Relaxed structures from a DFT study of interstitial H at the Al core of the 30° Shockley partial in AlSb (F-43m)

They can include metastable forms and reference structures, such as a clean host or a free molecule. Learned potentials proposed many of the starting structures, and made any amorphous part.

The defect in the perfect supercell (Al288HSb288, net moment 1 μB), relaxed in r2SCAN:
577
Lattice="22.7057 -21.4071 0 22.7057 21.4071 0 0 0 17.4789" pbc="T T T"
Sb 22.707 -18.729 0.001
Al 25.228 -17.84 0.001
Sb 17.658 -15.162 0.001
Sb 25.221 -15.165 0.002
Al 20.18 -14.27 0.001
Al 27.742 -14.277 0.002
Sb 12.613 -11.597 0
Sb 20.177 -11.595 0.001
Sb 27.737 -11.6 0.003
Al 15.135 -10.704 0
Al 22.7 -10.703 0.001
Al 30.259 -10.709 0.002
Sb 15.134 -8.028 0
Sb 22.693 -8.028 0
Sb 30.191 -8.031 0.04
Al 10.094 -7.135 0
Al 17.655 -7.134 0
Al 25.214 -7.135 0.001
Sb 10.094 -4.46 0
Sb 17.659 -4.459 0
Sb 25.225 -4.46 0.001
Sb 40.387 -4.451 0.003
Al 5.052 -3.568 0.001
Al 12.616 -3.567 0
Al 20.181 -3.566 0
Al 27.749 -3.569 0.002
Al 35.335 -3.569 0.004
Sb 5.05 -0.893 0.001
Sb 12.616 -0.891 0
Sb 20.182 -0.891 0
Sb 27.75 -0.893 0
Sb 35.322 -0.893 0.001
Sb 42.898 -0.886 0.002
Al 0.008 0.003 0.002
Al 7.572 -0.001 0.001
Al 15.138 0.002 -0.001
Al 22.705 0.001 0
Al 30.273 -0.002 0
Al 37.847 0.003 0.001
Sb 7.57 2.674 0.001
Sb 15.138 2.678 -0.001
Sb 22.706 2.676 0
Sb 30.274 2.674 0
Sb 37.843 2.678 0.002
Al 10.094 3.566 0.002
Al 17.661 3.57 0
Al 25.229 3.568 0
Al 32.797 3.566 0
Al 40.367 3.57 0.001
Sb 10.09 6.24 0
Sb 17.661 6.245 0.001
Sb 25.229 6.244 0
Sb 32.797 6.242 0
Al 12.614 7.139 0.001
Al 20.185 7.137 0
Al 27.752 7.135 0
Al 35.319 7.135 0
Sb 12.621 9.819 0.001
Sb 20.189 9.813 0.001
Sb 27.754 9.811 0
Al 22.712 10.705 0.001
Al 30.276 10.703 0
Sb 15.227 13.382 0.048
Sb 22.72 13.38 0.002
Sb 30.278 13.379 0
Al 17.729 14.279 0.027
Al 25.241 14.272 0.001
Sb 25.236 16.948 0.001
Al 20.201 17.846 0.003
Al 32.693 -7.126 0.075
Al 21.444 -17.839 2.186
Sb 21.439 -15.164 2.186
Sb 29.011 -15.163 2.185
Al 16.396 -14.271 2.186
Al 23.96 -14.273 2.187
Sb 16.395 -11.595 2.185
Sb 23.956 -11.598 2.187
Sb 31.531 -11.595 2.184
Al 11.352 -10.704 2.185
Al 18.917 -10.703 2.186
Al 26.477 -10.707 2.189
Al 34.054 -10.704 2.184
Sb 11.353 -8.028 2.184
Sb 18.914 -8.027 2.185
Sb 26.443 -8.032 2.201
Sb 34.067 -8.027 2.183
Al 13.874 -7.135 2.184
Al 21.436 -7.134 2.186
Al 28.952 -7.135 2.217
Al 36.593 -7.126 2.182
Sb 6.313 -4.46 2.186
Sb 13.876 -4.459 2.184
Sb 21.441 -4.459 2.185
Sb 29.008 -4.459 2.189
Sb 36.592 -4.454 2.189
Al 8.834 -3.568 2.185
Al 16.398 -3.566 2.184
Al 23.964 -3.567 2.186
Al 31.535 -3.568 2.184
Al 39.117 -3.564 2.185
Sb 1.269 -0.889 2.187
Sb 8.833 -0.893 2.186
Sb 16.399 -0.89 2.184
Sb 23.966 -0.891 2.185
Sb 31.535 -0.893 2.186
Sb 39.108 -0.889 2.186
Al 3.79 0.002 2.186
Al 11.355 -0.001 2.186
Al 18.921 0.002 2.184
Al 26.489 0 2.185
Al 34.059 0 2.185
Al 41.632 0.002 2.185
Sb 3.786 2.677 2.186
Sb 11.355 2.674 2.186
Sb 18.922 2.678 2.185
Sb 26.49 2.676 2.185
Sb 34.058 2.675 2.186
Sb 41.627 2.677 2.186
Al 6.309 3.568 2.185
Al 13.877 3.569 2.185
Al 21.445 3.569 2.184
Al 29.013 3.566 2.185
Al 36.581 3.569 2.186
Sb 13.876 6.245 2.185
Sb 21.445 6.245 2.185
Sb 29.013 6.242 2.185
Sb 36.58 6.244 2.186
Al 8.829 7.135 2.183
Al 16.4 7.137 2.186
Al 23.969 7.136 2.185
Al 31.536 7.134 2.185
Sb 16.401 9.813 2.185
Sb 23.971 9.811 2.186
Sb 31.536 9.81 2.185
Al 18.928 10.704 2.187
Al 26.494 10.703 2.186
Sb 18.966 13.38 2.208
Sb 26.499 13.379 2.186
Al 21.479 14.275 2.197
Al 29.02 14.271 2.185
Sb 21.458 16.951 2.188
Al 23.979 17.843 2.187
Sb 22.707 -18.73 4.37
Al 25.23 -17.838 4.37
Sb 17.656 -15.164 4.371
Sb 25.227 -15.163 4.37
Al 20.178 -14.272 4.371
Al 27.75 -14.271 4.37
Sb 12.612 -11.596 4.37
Sb 20.176 -11.596 4.371
Sb 27.747 -11.595 4.37
Al 15.134 -10.703 4.37
Al 22.697 -10.704 4.372
Al 30.27 -10.702 4.37
Sb 15.132 -8.028 4.369
Sb 22.683 -8.028 4.377
Sb 30.268 -8.026 4.37
Al 10.096 -7.136 4.369
Al 17.652 -7.134 4.368
Al 25.2 -7.134 4.384
Al 32.797 -7.137 4.368
Sb 10.095 -4.46 4.37
Sb 17.658 -4.458 4.369
Sb 25.224 -4.458 4.372
Sb 32.798 -4.461 4.369
Sb 40.373 -4.459 4.371
Al 5.054 -3.566 4.371
Al 12.617 -3.567 4.37
Al 20.18 -3.566 4.369
Al 27.748 -3.564 4.372
Al 35.321 -3.567 4.372
Sb 5.051 -0.891 4.37
Sb 12.617 -0.892 4.37
Sb 20.182 -0.89 4.369
Sb 27.749 -0.889 4.371
Sb 35.321 -0.892 4.37
Sb 42.893 -0.891 4.37
Al 0.004 0.001 4.37
Al 7.573 0.001 4.37
Al 15.138 0.002 4.37
Al 22.704 0.002 4.369
Al 30.273 -0.001 4.371
Al 37.844 0 4.37
Sb 7.571 2.677 4.37
Sb 15.138 2.678 4.37
Sb 22.706 2.677 4.369
Sb 30.274 2.675 4.37
Sb 37.842 2.675 4.37
Al 10.093 3.569 4.37
Al 17.661 3.569 4.37
Al 25.229 3.568 4.369
Al 32.796 3.567 4.37
Al 40.365 3.568 4.371
Sb 10.091 6.245 4.369
Sb 17.661 6.245 4.37
Sb 25.23 6.243 4.369
Sb 32.796 6.242 4.37
Al 12.614 7.138 4.369
Al 20.185 7.135 4.371
Al 27.753 7.134 4.37
Al 35.318 7.135 4.37
Sb 12.614 9.814 4.369
Sb 20.188 9.811 4.372
Sb 27.755 9.81 4.37
Al 15.138 10.706 4.369
Al 22.711 10.703 4.371
Al 30.277 10.703 4.37
Sb 15.14 13.382 4.369
Sb 22.728 13.379 4.38
Sb 30.281 13.378 4.369
Al 17.668 14.273 4.371
Al 25.246 14.273 4.375
Sb 25.238 16.948 4.371
Al 20.191 17.84 4.37
Al 21.445 -17.839 6.555
Sb 21.442 -15.163 6.555
Sb 29.012 -15.162 6.555
Al 16.395 -14.272 6.555
Al 23.965 -14.271 6.555
Sb 16.393 -11.597 6.555
Sb 23.962 -11.595 6.555
Sb 31.533 -11.594 6.555
Al 11.353 -10.704 6.555
Al 18.914 -10.704 6.555
Al 26.485 -10.702 6.555
Sb 11.354 -8.028 6.555
Sb 18.904 -8.028 6.555
Sb 26.483 -8.026 6.555
Sb 34.057 -8.027 6.555
Al 13.875 -7.135 6.555
Al 21.421 -7.133 6.555
Al 29.01 -7.136 6.555
Al 36.583 -7.136 6.555
Sb 6.315 -4.459 6.555
Sb 13.877 -4.46 6.554
Sb 21.439 -4.457 6.554
Sb 29.011 -4.46 6.555
Sb 36.584 -4.46 6.555
Al 8.836 -3.566 6.555
Al 16.398 -3.566 6.554
Al 23.962 -3.564 6.555
Al 31.535 -3.57 6.555
Al 39.108 -3.567 6.555
Sb 1.266 -0.891 6.555
Sb 8.834 -0.891 6.554
Sb 16.399 -0.89 6.554
Sb 23.964 -0.889 6.555
Sb 31.536 -0.894 6.555
Sb 39.107 -0.892 6.555
Al 3.788 0.001 6.555
Al 11.356 0.002 6.554
Al 18.922 0.002 6.554
Al 26.487 0.003 6.555
Al 34.058 -0.001 6.555
Al 41.63 0 6.555
Sb 3.786 2.677 6.555
Sb 11.355 2.678 6.554
Sb 18.922 2.677 6.554
Sb 26.489 2.678 6.555
Sb 34.058 2.675 6.555
Sb 41.627 2.676 6.555
Al 6.309 3.569 6.554
Al 13.877 3.57 6.554
Al 21.445 3.568 6.555
Al 29.013 3.567 6.555
Al 36.58 3.567 6.555
Sb 13.876 6.246 6.554
Sb 21.447 6.243 6.554
Sb 29.013 6.243 6.555
Sb 36.578 6.242 6.555
Al 8.829 7.137 6.554
Al 16.399 7.138 6.554
Al 23.97 7.134 6.555
Al 31.536 7.135 6.555
Sb 16.399 9.815 6.555
Sb 23.973 9.81 6.555
Sb 31.537 9.81 6.555
Al 11.351 10.704 6.555
Al 18.924 10.705 6.555
Al 26.495 10.702 6.555
Sb 18.928 13.381 6.555
Sb 26.508 13.378 6.555
Al 21.453 14.273 6.555
Al 29.026 14.272 6.555
Sb 21.452 16.948 6.555
Al 23.975 17.84 6.555
Sb 22.707 -18.73 8.739
Al 25.23 -17.838 8.739
Sb 17.656 -15.164 8.739
Sb 25.227 -15.163 8.739
Al 20.178 -14.272 8.739
Al 27.75 -14.271 8.739
Sb 12.612 -11.596 8.74
Sb 20.176 -11.596 8.739
Sb 27.747 -11.595 8.739
Al 15.134 -10.703 8.74
Al 22.697 -10.704 8.737
Al 30.27 -10.702 8.739
Sb 15.132 -8.028 8.741
Sb 22.683 -8.028 8.733
Sb 30.268 -8.026 8.739
Al 10.096 -7.136 8.74
Al 17.652 -7.134 8.742
Al 25.2 -7.134 8.726
Al 32.797 -7.137 8.742
Sb 10.095 -4.46 8.739
Sb 17.658 -4.458 8.74
Sb 25.224 -4.458 8.738
Sb 32.798 -4.461 8.741
Sb 40.373 -4.459 8.739
Al 5.054 -3.566 8.739
Al 12.617 -3.567 8.739
Al 20.18 -3.566 8.74
Al 27.748 -3.564 8.738
Al 35.321 -3.567 8.738
Sb 5.051 -0.891 8.739
Sb 12.617 -0.892 8.739
Sb 20.182 -0.89 8.74
Sb 27.749 -0.889 8.738
Sb 35.321 -0.892 8.74
Sb 42.893 -0.891 8.739
Al 0.004 0.001 8.739
Al 7.573 0.001 8.739
Al 15.138 0.002 8.739
Al 22.704 0.002 8.74
Al 30.273 -0.001 8.739
Al 37.844 0 8.74
Sb 7.571 2.677 8.739
Sb 15.138 2.678 8.739
Sb 22.706 2.677 8.74
Sb 30.274 2.675 8.74
Sb 37.842 2.675 8.74
Al 10.093 3.569 8.739
Al 17.661 3.569 8.739
Al 25.229 3.568 8.74
Al 32.796 3.567 8.74
Al 40.365 3.568 8.739
Sb 10.091 6.245 8.74
Sb 17.661 6.245 8.739
Sb 25.23 6.243 8.74
Sb 32.796 6.243 8.74
Al 12.614 7.138 8.74
Al 20.185 7.135 8.739
Al 27.753 7.134 8.74
Al 35.318 7.135 8.74
Sb 12.614 9.814 8.74
Sb 20.187 9.811 8.738
Sb 27.755 9.81 8.74
Al 15.137 10.706 8.741
Al 22.711 10.703 8.738
Al 30.277 10.703 8.74
Sb 15.14 13.382 8.741
Sb 22.728 13.379 8.73
Sb 30.281 13.378 8.741
Al 17.668 14.273 8.739
Al 25.246 14.273 8.735
Sb 25.238 16.948 8.738
Al 20.191 17.84 8.739
Al 21.444 -17.839 10.924
Sb 21.439 -15.164 10.923
Sb 29.011 -15.163 10.924
Al 16.396 -14.271 10.924
Al 23.96 -14.273 10.923
Sb 16.395 -11.595 10.924
Sb 23.956 -11.598 10.922
Sb 31.531 -11.595 10.925
Al 11.352 -10.704 10.925
Al 18.917 -10.703 10.924
Al 26.477 -10.707 10.921
Al 34.054 -10.704 10.925
Sb 11.353 -8.028 10.926
Sb 18.914 -8.027 10.924
Sb 26.443 -8.032 10.908
Sb 34.067 -8.027 10.927
Al 13.874 -7.135 10.926
Al 21.436 -7.134 10.924
Al 28.951 -7.135 10.892
Al 36.593 -7.126 10.928
Sb 6.313 -4.46 10.924
Sb 13.876 -4.459 10.925
Sb 21.441 -4.459 10.924
Sb 29.008 -4.459 10.921
Sb 36.592 -4.454 10.921
Al 8.834 -3.568 10.924
Al 16.398 -3.566 10.925
Al 23.964 -3.567 10.924
Al 31.535 -3.568 10.926
Al 39.117 -3.564 10.925
Sb 1.269 -0.889 10.923
Sb 8.833 -0.893 10.923
Sb 16.399 -0.89 10.925
Sb 23.966 -0.891 10.925
Sb 31.535 -0.893 10.924
Sb 39.108 -0.889 10.924
Al 3.79 0.002 10.924
Al 11.355 -0.001 10.923
Al 18.921 0.002 10.925
Al 26.489 0 10.925
Al 34.059 0 10.925
Al 41.632 0.002 10.924
Sb 3.786 2.677 10.924
Sb 11.354 2.674 10.922
Sb 18.922 2.678 10.924
Sb 26.49 2.676 10.925
Sb 34.058 2.675 10.924
Sb 41.627 2.677 10.924
Al 6.309 3.568 10.924
Al 13.877 3.569 10.924
Al 21.445 3.569 10.925
Al 29.013 3.566 10.925
Al 36.581 3.569 10.924
Sb 13.876 6.245 10.924
Sb 21.445 6.245 10.924
Sb 29.013 6.242 10.925
Sb 36.58 6.244 10.924
Al 8.829 7.135 10.926
Al 16.399 7.137 10.923
Al 23.969 7.136 10.925
Al 31.536 7.134 10.925
Sb 16.401 9.813 10.924
Sb 23.971 9.811 10.924
Sb 31.536 9.81 10.925
Al 18.928 10.704 10.922
Al 26.494 10.703 10.924
Sb 18.966 13.38 10.901
Sb 26.498 13.379 10.923
Al 21.479 14.275 10.913
Al 29.02 14.271 10.924
Sb 21.458 16.951 10.921
Al 23.979 17.843 10.922
Al 32.693 -7.126 13.034
Sb 22.707 -18.729 13.108
Al 25.228 -17.841 13.108
Sb 17.658 -15.162 13.109
Sb 25.221 -15.165 13.107
Al 20.18 -14.27 13.109
Al 27.742 -14.277 13.107
Sb 12.613 -11.597 13.11
Sb 20.177 -11.595 13.109
Sb 27.737 -11.601 13.106
Al 15.135 -10.704 13.109
Al 22.7 -10.703 13.109
Al 30.259 -10.709 13.107
Sb 15.134 -8.028 13.11
Sb 22.693 -8.027 13.109
Sb 30.191 -8.031 13.069
Al 10.094 -7.135 13.11
Al 17.655 -7.134 13.109
Al 25.214 -7.136 13.108
Sb 10.094 -4.46 13.109
Sb 17.659 -4.459 13.109
Sb 25.225 -4.46 13.109
Sb 32.804 -4.458 13.113
Sb 40.387 -4.451 13.107
Al 5.052 -3.568 13.108
Al 12.616 -3.567 13.109
Al 20.181 -3.566 13.109
Al 27.749 -3.569 13.108
Al 35.335 -3.569 13.106
Sb 5.05 -0.893 13.108
Sb 12.616 -0.891 13.109
Sb 20.182 -0.891 13.109
Sb 27.75 -0.893 13.109
Sb 35.322 -0.893 13.109
Sb 42.898 -0.886 13.108
Al 0.008 0.003 13.108
Al 7.572 -0.001 13.108
Al 15.138 0.002 13.109
Al 22.705 0.001 13.109
Al 30.273 -0.002 13.11
Al 37.847 0.003 13.109
Sb 7.57 2.674 13.108
Sb 15.138 2.678 13.109
Sb 22.706 2.677 13.109
Sb 30.274 2.674 13.11
Sb 37.843 2.678 13.108
Al 10.093 3.566 13.107
Al 17.661 3.57 13.109
Al 25.229 3.568 13.11
Al 32.797 3.566 13.11
Al 40.366 3.57 13.109
Sb 10.09 6.24 13.109
Sb 17.661 6.245 13.108
Sb 25.229 6.244 13.11
Sb 32.797 6.242 13.11
Al 12.614 7.139 13.108
Al 20.185 7.137 13.109
Al 27.752 7.135 13.11
Al 35.319 7.135 13.11
Sb 12.621 9.819 13.108
Sb 20.189 9.813 13.108
Sb 27.754 9.811 13.109
Al 15.151 10.709 13.115
Al 22.712 10.705 13.108
Al 30.276 10.703 13.11
Sb 15.227 13.382 13.062
Sb 22.72 13.38 13.107
Sb 30.278 13.379 13.109
Al 17.729 14.279 13.083
Al 25.241 14.272 13.109
Sb 25.236 16.948 13.108
Al 20.201 17.846 13.106
Al 21.452 -17.829 15.294
Sb 21.444 -15.156 15.294
Sb 28.979 -15.196 15.294
Al 16.396 -14.271 15.294
Al 23.966 -14.268 15.294
Sb 31.476 -11.666 15.294
Sb 16.395 -11.596 15.294
Sb 23.961 -11.594 15.294
Al 11.352 -10.704 15.294
Al 18.917 -10.703 15.294
Al 26.483 -10.703 15.294
Sb 33.456 -8.239 15.294
Sb 11.353 -8.028 15.294
Sb 18.914 -8.027 15.294
Sb 26.474 -8.027 15.294
H 35.374 -7.568 15.295
Al 13.875 -7.135 15.294
Al 21.435 -7.135 15.294
Al 28.996 -7.138 15.294
Al 36.919 -7.018 15.294
Sb 6.312 -4.46 15.294
Sb 13.876 -4.459 15.294
Sb 21.442 -4.459 15.294
Sb 29.009 -4.462 15.294
Sb 36.642 -4.382 15.294
Al 8.834 -3.567 15.294
Al 16.398 -3.566 15.294
Al 23.965 -3.568 15.294
Al 31.532 -3.571 15.294
Al 39.156 -3.518 15.294
Sb 1.262 -0.896 15.294
Sb 8.833 -0.891 15.294
Sb 16.399 -0.89 15.294
Sb 23.966 -0.892 15.294
Sb 31.536 -0.895 15.294
Sb 39.132 -0.854 15.294
Al 3.784 -0.009 15.294
Al 11.355 0.001 15.294
Al 18.921 0.002 15.294
Al 26.489 -0.001 15.294
Al 34.059 -0.003 15.294
Al 41.651 0.023 15.294
Sb 3.773 2.663 15.294
Sb 11.354 2.677 15.294
Sb 18.922 2.677 15.294
Sb 26.49 2.675 15.294
Sb 34.059 2.673 15.294
Sb 41.637 2.693 15.294
Al 6.294 3.544 15.294
Al 13.876 3.571 15.294
Al 21.445 3.569 15.294
Al 29.013 3.567 15.294
Al 36.581 3.567 15.294
Sb 13.875 6.248 15.294
Sb 21.445 6.245 15.294
Sb 29.013 6.242 15.294
Sb 36.58 6.243 15.294
Al 8.791 7.081 15.294
Al 16.4 7.135 15.294
Al 23.968 7.136 15.294
Al 31.536 7.134 15.294
Sb 16.411 9.812 15.294
Sb 23.971 9.812 15.294
Sb 31.536 9.81 15.294
Al 11.292 10.591 15.294
Al 18.933 10.708 15.294
Al 26.494 10.703 15.294
Sb 18.944 13.384 15.294
Sb 26.498 13.379 15.294
Al 21.464 14.273 15.294
Al 29.019 14.272 15.294
Sb 21.454 16.948 15.294
Al 23.975 17.837 15.294
Sb 32.804 -4.457 17.476
Al 15.151 10.709 17.473
